When a Zn atom (bonded to 4 O at 1.89 to 2.16 Å) in amorphous InGaZnO4 generated with a cooling rate of 270 K/ps (undefected host, quenched structure no. 4) is calculated with r²SCAN with semicore states (remark: such values missed their lab check; a learned potential made the glass), the zinc-67 quadrupolar coupling C_Q is 40.5 MHz.